Computed values

crystal & space group & method & result & experiment \\
\hline
MgIn2S4 & P4122 & r2SCAN+rVV10 & mass per unit volume 4.12 g/cm^3; energy above the lowest-energy combination of other phases -6 meV per atom; atomization energy per atom 3.83 eV/atom & MgIn2S4 (spinel, Fd-3m): density 4.132 g/cm³ (X-ray density) \\
Sc7C2Cl10 & No. 12 & r2SCAN & mass per unit volume 2.97 g/cm^3; energy above the lowest-energy combination of other phases 4 meV per atom; atomization energy per atom 5.03 eV/atom; density of states at the Fermi level 0.23 per eV per atom & - \\
CaAgPO4 & No. 63 & r2SCAN & mass per unit volume 4.49 g/cm^3; energy above the lowest-energy combination of other phases 21 meV per atom; atomization energy per atom 5.21 eV/atom & - \\
ScW2 & No. 227 & r2SCAN & mass per unit volume 12.42 g/cm^3; energy above the lowest-energy combination of other phases 86 meV per atom; atomization energy per atom 6.57 eV/atom; density of states at the Fermi level 1.03 per eV per atom & - \\
Mn4H7 & No. 194 & r2SCAN+rVV10 & mass per unit volume 4.31 g/cm^3; energy above the lowest-energy combination of other phases -11 meV per atom; atomization energy per atom 2.83 eV/atom & - \\
Tb2Mo2C3 & No. 12 & r2SCAN & mass per unit volume 8.67 g/cm^3; energy above the lowest-energy combination of other phases -53 meV per atom; density of states at the Fermi level 0.21 per eV per atom & - \\
V7Zn & No. 166 & r2SCAN & mass per unit volume 6.55 g/cm^3; energy above the lowest-energy combination of other phases 24 meV per atom; atomization energy per atom 4.27 eV/atom; density of states at the Fermi level 0.95 per eV per atom & - \\
Ca4SbBr5 & No. 65 & r2SCAN+rVV10 & mass per unit volume 3.50 g/cm^3; energy above the lowest-energy combination of other phases 33 meV per atom; atomization energy per atom 3.92 eV/atom & - \\
Tl2AlF5 & No. 123 & r2SCAN+rVV10 & mass per unit volume 6.23 g/cm^3; energy above the lowest-energy combination of other phases 25 meV per atom; atomization energy per atom 4.52 eV/atom & - \\
AgPO4 & No. 15 & r2SCAN+rVV10 & mass per unit volume 4.26 g/cm^3; energy above the lowest-energy combination of other phases 46 meV per atom; atomization energy per atom 4.42 eV/atom & - \\
Zn3In2Te6 & C2 & r2SCAN+rVV10 & mass per unit volume 5.71 g/cm^3; energy above the lowest-energy combination of other phases 14 meV per atom; atomization energy per atom 2.79 eV/atom & - \\
ordered Sr0.25Ca0.75TiO3 & No. 6 & HSE06 & mass per unit volume 4.34 g/cm^3; energy above the lowest-energy combination of other phases 10 meV per atom & - \\
Gd2AsO5 & No. 2 & r2SCAN & mass per unit volume 6.55 g/cm^3; energy above the lowest-energy combination of other phases 93 meV per atom; atomization energy per atom 5.98 eV/atom & - \\
ScInTe3 & Pnma & r2SCAN & mass per unit volume 5.19 g/cm^3; energy above the lowest-energy combination of other phases 44 meV per atom; atomization energy per atom 3.55 eV/atom & - \\
Tl2HfTe3 & No. 11 & r2SCAN+rVV10 & mass per unit volume 8.15 g/cm^3; energy above the lowest-energy combination of other phases 1 meV per atom; atomization energy per atom 3.82 eV/atom & - \\
Zr4BN2 & No. 12 & r2SCAN & mass per unit volume 6.47 g/cm^3; energy above the lowest-energy combination of other phases 63 meV per atom; atomization energy per atom 6.84 eV/atom; density of states at the Fermi level 0.34 per eV per atom & - \\